First-principles data

Q: What does PBEsol give for Pd$_5$Ag$_4$Zn [P4/mmm, no. 123]?
A: The formation enthalpy is -0.2 eV per atom.

Q: What does MACE-MPA-0 (machine-learned potential) give for Cd$_2$HgZn$_3$Te$_6$ [P31m, no. 157]?
A: The formation enthalpy is -0.4 eV per atom.